Computed values

With r2SCAN+U, we obtain for CrTi2V3(PO4)6 in P1 a mean Bader basin volume (Cr) of 7.6 Å³, a mean Bader basin volume (Ti) of 9.0 Å³, a mean Bader basin volume (V) of 7.9 Å³, a mean Bader basin volume (P) of 2.8 Å³ and a mean Bader basin volume (O) of 15.0 Å³. With r2SCAN+rVV10 shifted to the HSE06 gap, we obtain for C8H8N2O4S2 in P2_1/c, No. 14 a refractive index at long wavelengths of 1.78, an electronic permittivity of 3.18, a refractive index at 589 nm of 1.83, a birefringence at long wavelengths of 0.453, a birefringence at 589 nm of 0.522 and a Abbe number of 23. Calculations on CoCs2NaO4 in P2_1/m, No. 11 with r2SCAN + SOC yield a valence spin splitting of 0.00 meV, a valence spin splitting coefficient α of 0.00 eV Å, a conduction spin splitting of 0.00 meV and a conduction spin splitting coefficient α of 0.00 eV Å. Calculations on MnO6Sr2Ta in C2/m, No. 12 with r2SCAN+U (remark: Some of its fitted couplings may be false, so none of these values can be relied on) yield a Curie Weiss temperature of -47 K.